{"formula": "CH3C(CH)NC(CH3)(O)NC(CH2)CH2/Cu(111)", "xc": "rev-vdW-DF2", "shortest bond from adsorbate C to surface Cu [Å]": 1.99, "shortest bond from adsorbate N to surface Cu [Å]": 1.94, "shortest bond from adsorbate O to surface Cu [Å]": 2.00, "longest C-C bond length within the adsorbate [Å]": 1.53, "longest C-N bond length within the adsorbate [Å]": 1.48, "C-O bond length within the adsorbate [Å]": 1.42}